Computed values

oxygen vacancy in low-density amorphous InGaZnO4 (5.24 g/cm³), mean over samples | HSE06 + transition-state theory with r2SCAN prefactors (remark: a learned potential made the glass; not checked against measurements) | log10 of the defect's diffusivity in cm²/s (at 100 °C, Fermi level at the conduction band minimum, with trapping at charge 0): -25.4 | log10 of the defect's diffusivity in cm²/s (at 200 °C, Fermi level at the conduction band minimum, with trapping at charge 0): -20.1 | log10 of the defect's diffusivity in cm²/s (at 300 °C, Fermi level at the conduction band minimum, with trapping at charge 0): -16.7 | log10 of the defect's diffusivity in cm²/s (at 400 °C, Fermi level at the conduction band minimum, with trapping at charge 0): -14.3
adsorbed TiCl4 on bare amorphous Al2O3, coverage 0.90 per nm², intact | r2SCAN+rVV10 (remark: one small patch, and a learned potential made the glass; at best metastable, as a reacted form is lower in r2SCAN+rVV10) | deformation energy of the surface: 1.97 eV | deformation energy of the adsorbate: 2.70 eV | interaction energy of the deformed adsorbate and surface: -7.17 eV | nonlocal dispersion term of the adsorption energy: -0.42 eV | zero-point energy change on adsorption: 0.04 eV | highest harmonic wavenumber of the adsorbate: 577 cm-1